Calculated properties

formula; space group; system; method; remark; surface energy per unit area [J/m^2]; measured
β-HgS(110); -; film thickness 8.3 Å; PET-OMAD-S+D3(BJ) (machine-learned potential); -; 0.4; -
CdSnP2(11-20); R3m, rhombohedral; film thickness 4.2 Å; PBE; -; 0.4; -
sylvite (KCl); -; (001) surface, film thickness 15.6 Å; PET-OMAD-S (machine-learned potential); -; 0.1; surface energy 0.11 J/m² ((001) face, extrapolated to 0 K, cleavage or contact angle)
HfTiSi(001); Cmcm, orthorhombic; film thickness 6.4 Å; PBE; doubtful: it includes the strain energy of another functional's geometry; 1.5; -
wurtzite AlP(10-10); P63mc, hexagonal; film thickness 10.0 Å; revTPSS; doubtful: it includes the strain energy of another functional's geometry; 0.8; -
MgIn2(010); C2/m, monoclinic; film thickness 10.8 Å; r2SCAN+D3(BJ); doubtful: it includes the strain energy of another functional's geometry; 0.8; -
fluorite-type PtAl2(110); -; film thickness 16.8 Å; PBEsol; doubtful: it includes the strain energy of another functional's geometry; 1.5; -
MgZn2O3; P3m1; (11-20) surface, 4.8 Å film; PBE+D3(BJ); doubtful: it includes the strain energy of another functional's geometry; 1.4; -